Computed values

According to r2SCAN on HSE06 geometries, Re at an interstitial site (Reᵢ) in diamond cubic Si (Fd3̄m) (charge 0, spin 1/2, about D2 symmetry, nucleus: Re with 10 Si at 2.45 to 2.73 Å, part of the defect and with the most spin) (remark: transition-metal guests' couplings missed their lab check; sensitive to the k-mesh; the orbital term is left out, and may be large) has an isotropic ¹⁸⁷Re hyperfine coupling a of 26.7 MHz and an axial ¹⁸⁷Re hyperfine coupling b (A∥ = a + 2b) of -43.0 MHz.